Relaxed structures from a DFT study of Al on Y's site next to Zr on Y's site in Y2O3 (Ia-3)

They can include metastable forms, forms that only their symmetry keeps from distorting, and reference structures, such as a clean host or a free molecule. Many lattices were held, and may come from another functional. Learned potentials proposed many of the starting structures, and made any amorphous part.

A supercell with the defect (1 Al, 48 O, 30 Y and 1 Zr atoms, charge +2, net moment 1 μB), relaxed in r2SCAN:
80
Lattice="0 10.6089 0 0 0 -10.6089 -10.6089 0 0" pbc="T T T"
Y -10.602 5.288 -10.607
Y -7.924 8.281 -10.573
O -3.815 3.926 -9.559
O -1.474 9.259 -9.583
O -6.82 1.382 -9.531
O -9.092 6.68 -9.545
O -6.334 9.123 -9.251
O -1.016 1.496 -9.233
O -9.535 3.773 -9.241
O -6.686 4.248 -9.156
O -4.253 6.803 -9.233
O -3.943 1.048 -9.115
O -1.364 6.363 -9.127
O -9.221 9.598 -9.113
Y -5.303 2.67 -8.288
Y -10.595 7.962 -8.292
Y -7.62 0.001 -7.95
Y -8.276 5.296 -7.962
Y -2.972 5.308 -7.964
Y -2.301 0.005 -7.948
Y -10.593 2.641 -7.604
Y -5.293 7.955 -7.619
O -1.338 4.249 -6.8
O -6.691 6.365 -6.777
O -3.946 9.587 -6.782
O -9.167 1.067 -6.73
O -4.243 3.802 -6.686
O -9.543 6.797 -6.651
O -0.996 9.143 -6.655
O -6.446 1.573 -6.564
O -1.463 1.367 -6.319
O -9.018 3.854 -6.305
O -3.812 6.679 -6.35
O -6.835 9.239 -6.339
Zr -7.999 2.315 -5.307
Y -2.662 2.98 -5.299
Y -10.607 5.293 -5.289
Y -5.297 5.285 -5.327
Y -7.92 7.616 -5.274
Y -2.65 8.31 -5.311
Y -5.343 10.581 -5.279
Y -10.59 0.057 -5.239
O -3.882 1.364 -4.259
O -6.884 3.817 -4.334
O -1.491 6.674 -4.272
O -9.57 1.77 -4.154
O -1.079 3.812 -3.92
O -6.351 6.742 -3.931
O -4.281 9.117 -3.928
O -6.903 0.996 -3.754
O -3.973 4.236 -3.798
O -9.226 6.389 -3.813
O -8.939 9.486 -3.793
O -1.369 9.577 -3.819
Y -5.344 2.629 -2.997
Y -0.026 7.946 -3.022
Al -8.024 0.038 -2.654
Y -7.63 5.29 -2.653
Y -2.333 5.293 -2.658
Y -3.01 0.001 -2.647
Y -10.588 2.633 -2.373
Y -5.34 7.962 -2.327
O -6.87 9.665 -1.613
O -1.354 1.052 -1.502
O -9.226 4.189 -1.497
O -3.932 6.38 -1.509
O -8.928 1.091 -1.408
O -4.272 1.506 -1.387
O -6.357 3.819 -1.403
O -1.028 6.816 -1.387
O -9.738 8.878 -1.221
O -1.483 3.933 -1.053
O -6.807 6.695 -1.06
O -3.885 9.245 -1.05
Y -10.605 0.026 -0.004
Y -5.329 0.038 -0.009
Y -2.649 2.322 -0.006
Y -7.923 2.959 -0.035
Y -5.289 5.31 -0.013
Y -2.662 7.637 -0.003

A supercell with the defect (1 Al, 48 O, 30 Y and 1 Zr atoms, charge +2, net moment 1 μB), relaxed in HSE06:
80
Lattice="0 10.6089 0 0 0 -10.6089 -10.6089 0 0" pbc="T T T"
Y -0.005 0.043 -10.595
Y -7.906 8.278 -10.556
O -3.817 3.928 -9.559
O -1.469 9.261 -9.578
O -6.816 1.385 -9.532
O -9.091 6.683 -9.546
O -1.02 1.499 -9.23
O -9.536 3.777 -9.242
O -6.684 4.249 -9.16
O -4.25 6.802 -9.234
O -6.333 9.128 -9.248
O -3.941 1.051 -9.12
O -1.364 6.367 -9.132
O -9.217 9.595 -9.116
Y -5.3 2.674 -8.293
Y -10.595 7.964 -8.293
Y -8.279 5.295 -7.966
Y -2.973 5.309 -7.966
Y -7.617 0.003 -7.948
Y -2.299 0.007 -7.943
Y -10.592 2.644 -7.599
Y -5.289 7.954 -7.616
O -1.338 4.248 -6.798
O -6.689 6.364 -6.777
O -3.944 9.584 -6.78
O -9.164 1.066 -6.724
O -4.24 3.805 -6.688
O -9.541 6.79 -6.656
O -1 9.148 -6.657
O -6.447 1.57 -6.566
O -3.816 6.678 -6.353
O -1.46 1.371 -6.323
O -9.014 3.848 -6.315
O -6.83 9.236 -6.342
Zr -8 2.313 -5.307
Y -2.661 2.985 -5.298
Y -10.606 5.289 -5.292
Y -5.293 5.283 -5.328
Y -7.913 7.604 -5.283
Y -2.651 8.314 -5.314
Y -5.342 10.58 -5.281
Y -10.588 0.062 -5.233
O -3.889 1.365 -4.258
O -6.883 3.809 -4.329
O -1.484 6.674 -4.278
O -9.571 1.786 -4.162
O -1.08 3.817 -3.919
O -6.352 6.734 -3.932
O -4.281 9.119 -3.929
O -6.904 0.999 -3.756
O -3.97 4.237 -3.802
O -9.223 6.387 -3.823
O -8.972 9.49 -3.78
O -1.378 9.574 -3.825
Y -5.341 2.633 -3
Y -0.035 7.938 -3.045
Al -8.035 0.038 -2.663
Y -7.626 5.29 -2.652
Y -2.325 5.295 -2.656
Y -3.015 0.001 -2.648
Y -10.584 2.634 -2.371
Y -5.339 7.959 -2.327
O -6.892 9.652 -1.608
O -1.357 1.054 -1.496
O -9.223 4.189 -1.495
O -3.93 6.381 -1.508
O -8.949 1.077 -1.403
O -4.27 1.504 -1.388
O -6.355 3.824 -1.403
O -1.029 6.82 -1.392
O -9.78 8.833 -1.187
O -1.477 3.933 -1.054
O -6.8 6.696 -1.057
O -3.894 9.246 -1.054
Y -5.327 0.043 -0.008
Y -2.65 2.323 -0.009
Y -7.917 2.972 -0.03
Y -10.604 5.292 -0.003
Y -5.283 5.312 -0.015
Y -2.658 7.636 -0.008

A supercell with the defect (1 Al, 48 O, 30 Y and 1 Zr atoms, charge +2, net moment 1 μB), relaxed in PBEsol:
80
Lattice="0 10.6089 0 0 0 -10.6089 -10.6089 0 0" pbc="T T T"
Y -10.605 5.288 -10.602
Y -7.955 8.291 -10.59
O -3.824 3.923 -9.558
O -1.475 9.249 -9.574
O -6.812 1.386 -9.53
O -9.102 6.678 -9.538
O -6.346 9.132 -9.254
O -1.022 1.487 -9.227
O -9.532 3.785 -9.233
O -6.688 4.246 -9.158
O -4.253 6.794 -9.231
O -3.941 1.048 -9.124
O -1.369 6.361 -9.13
O -9.226 9.595 -9.102
Y -5.3 2.671 -8.298
Y -10.598 7.958 -8.296
Y -7.616 -0.001 -7.955
Y -8.285 5.297 -7.96
Y -2.98 5.306 -7.962
Y -2.294 0.005 -7.95
Y -10.595 2.642 -7.599
Y -5.294 7.958 -7.618
O -1.341 4.248 -6.788
O -6.691 6.368 -6.774
O -3.943 9.582 -6.776
O -9.167 1.074 -6.725
O -4.241 3.806 -6.687
O -9.541 6.785 -6.654
O -1.003 9.148 -6.658
O -6.448 1.567 -6.566
O -3.82 6.68 -6.352
O -1.457 1.37 -6.319
O -9.023 3.851 -6.3
O -6.823 9.236 -6.347
Zr -7.99 2.308 -5.311
Y -2.661 2.987 -5.299
Y -10.607 5.303 -5.282
Y -5.297 5.287 -5.328
Y -7.917 7.609 -5.282
Y -2.645 8.312 -5.306
Y -5.337 10.577 -5.281
Y -10.596 0.051 -5.249
O -3.887 1.367 -4.258
O -6.878 3.816 -4.332
O -1.48 6.676 -4.259
O -9.564 1.755 -4.139
O -1.076 3.815 -3.917
O -6.352 6.739 -3.933
O -4.272 9.123 -3.927
O -6.901 1.002 -3.767
O -3.97 4.235 -3.805
O -9.222 6.405 -3.812
O -8.942 9.487 -3.843
O -1.365 9.574 -3.82
Y -5.342 2.63 -3.001
Y -0.008 7.965 -2.986
Al -8.042 0.027 -2.657
Y -7.625 5.295 -2.652
Y -2.327 5.297 -2.656
Y -3.015 0.003 -2.648
Y -10.592 2.638 -2.36
Y -5.337 7.962 -2.323
O -6.853 9.663 -1.62
O -1.358 1.057 -1.495
O -9.225 4.189 -1.489
O -3.933 6.379 -1.502
O -8.931 1.119 -1.415
O -4.268 1.499 -1.39
O -6.359 3.828 -1.404
O -1.046 6.795 -1.386
O -9.71 8.916 -1.222
O -1.476 3.929 -1.053
O -6.803 6.699 -1.066
O -3.884 9.242 -1.054
Y -5.33 0.034 -0.01
Y -2.647 2.311 -0.003
Y -7.919 2.974 -0.027
Y -5.293 5.314 -0.012
Y -2.665 7.627 0
Y 0 10.6 -0.017

A supercell with the defect (1 Al, 48 O, 30 Y and 1 Zr atoms, charge +2, net moment 1 μB), relaxed in RPBE:
80
Lattice="0 10.6089 0 0 0 -10.6089 -10.6089 0 0" pbc="T T T"
Y -10.603 5.286 -10.601
Y -2.665 7.637 -10.607
Y -7.948 8.285 -10.588
O -3.811 3.927 -9.564
O -1.486 9.258 -9.582
O -6.826 1.379 -9.537
O -9.089 6.673 -9.545
O -6.336 9.118 -9.259
O -1.014 1.501 -9.235
O -9.539 3.765 -9.243
O -4.259 6.807 -9.234
O -3.947 1.04 -9.11
O -6.685 4.251 -9.146
O -1.364 6.357 -9.117
O -9.229 9.604 -9.094
Y -5.303 2.669 -8.291
Y -10.597 7.96 -8.291
Y -7.621 0 -7.954
Y -2.301 0.005 -7.95
Y -8.276 5.297 -7.961
Y -2.973 5.306 -7.962
Y -10.595 2.641 -7.606
Y -5.296 7.957 -7.623
O -1.335 4.255 -6.803
O -6.689 6.365 -6.785
O -3.948 9.591 -6.789
O -9.171 1.066 -6.738
O -4.247 3.794 -6.683
O -0.993 9.135 -6.652
O -6.437 1.583 -6.563
O -9.549 6.805 -6.645
O -1.468 1.363 -6.313
O -9.013 3.86 -6.299
O -3.807 6.676 -6.344
O -6.84 9.245 -6.338
Zr -7.991 2.316 -5.31
Y -2.662 2.979 -5.3
Y -10.607 5.302 -5.285
Y -5.299 5.289 -5.328
Y -7.925 7.625 -5.272
Y -2.646 8.307 -5.309
Y -5.338 10.579 -5.279
Y -10.589 0.047 -5.248
O -3.872 1.363 -4.264
O -6.889 3.825 -4.334
O -1.494 6.673 -4.267
O -9.562 1.755 -4.139
O -1.073 3.804 -3.922
O -6.347 6.753 -3.936
O -4.278 9.11 -3.931
O -6.889 0.998 -3.754
O -3.976 4.243 -3.791
O -9.227 6.395 -3.8
O -8.919 9.48 -3.847
O -1.359 9.582 -3.809
Y -5.342 2.628 -2.995
Y -0.011 7.962 -2.993
Al -8.034 0.029 -2.659
Y -7.63 5.294 -2.651
Y -2.336 5.295 -2.658
Y -3.006 0.002 -2.647
Y -10.592 2.636 -2.368
Y -5.339 7.963 -2.327
O -6.85 9.663 -1.628
O -1.35 1.05 -1.51
O -9.231 4.195 -1.504
O -3.936 6.374 -1.514
O -8.913 1.112 -1.402
O -4.272 1.511 -1.385
O -6.353 3.813 -1.398
O -1.036 6.812 -1.381
O -9.72 8.904 -1.221
O -6.815 6.692 -1.058
O -1.489 3.935 -1.047
O -3.872 9.248 -1.047
Y -10.603 0.004 -0.015
Y -5.331 0.035 -0.012
Y -2.648 2.318 -0.003
Y -7.926 2.957 -0.036
Y -5.293 5.311 -0.011
